Calculated properties

Crystal & Space group & Case & Method & Remark & Result & measured \\
\hline
C49 titanium disilicide & - & (001) slab, 3.6 Å film & DFT (LDA) & doubtful: it includes the strain energy of another functional's geometry & surface formation energy 2.05 J/m^2 & - \\
rhombohedral BaCaF4 & R-3m & (11-20) slab, 6.2 Å film & PW91 & - & theoretical electronic band gap 5.24 eV & - \\
trigonal MgCdS2 & P3m1 & (11-20) slab, 6.2 Å film & PBE+D3(BJ) & - & EA 3.64 eV & - \\
Ta2O5 & Pmmn & (010) surface, 13.1 Å film & HSE06@PBE & - & theoretical electronic band gap 2.89 eV & bulk Ta2O5 (phase not stated): band gap = 4.0 eV \\
monoclinic TiVS4 & P2/m & two-dimensional crystal, 2 layers & DFT (LDA) & doubtful & work function Φ 5.89 eV & - \\
orthorhombic Mg2BiVO6 & Pnma & neutral bismuth-on-vanadium antisite defect, 40-atom cell, from the pure elements & DFT-PBE & doubtful & formation enthalpy 7.67 eV & - \\
Cu2ZnGeTe4 & I-42m & - & optB86b-vdW & - & theoretical maximum gap around the Fermi energy 0.218 eV; theoretical gap between the highest occupied and lowest unoccupied levels 0.000 eV & - \\
GeSi3 & Cmcm & - & DFT-PBEsol & - & a-axis lattice constant 7.775 angstrom; b-axis length 10.98 angstrom; c 3.892 angstrom & - \\